DFT results

compound; space group; system; functional; remark; result
AlH2(Me-amd) on Al/Rh-terminated RhAl(110); -; Me-amd: N,N'-dimethylacetamidinate; rev-vdW-DF2; this method missed its lab check on binding energies; "harmonic free energy of adsorption at 10 Pa (200 °C) -2.06 eV; harmonic free energy of adsorption at 10 Pa (300 °C) -1.79 eV; harmonic free energy of adsorption at 10 Pa (400 °C) -1.52 eV"
aluminium; Fm-3m, No. 225; freestanding 1.15-nm-thick (111)-oriented thin film, thickness: 5 atomic layers, adsorbate: O (ordered, top side only), coverage: 7.3 atoms/nm²; r2SCAN; -; "height of O above the film's highest atom 0.65 Å; shortest distance from adsorbed O to Al 1.82 Å"
aqueous [Cu(OH)(H2O)5]²⁺; -; octahedral, triplet; B3LYP-D4/C-PCM with no outer waters; a ligand is largely a radical, so the oxidation state is only formal; "O-H bond length of the most positive H 0.973 Å; zero-point energy 351.8 kJ/mol; coordination number of Cu 6"
capture of a free electron by vapor-phase MoH(CO) with dissociation to MoH⁻ + CO; -; -; B2GP-PLYP-D3(BJ)//ωB97X-D3(BJ); "not checked against measurements; a ground state's spin is unsure; spin-contaminated"; thermochemical threshold energy at 0 K 0.52 eV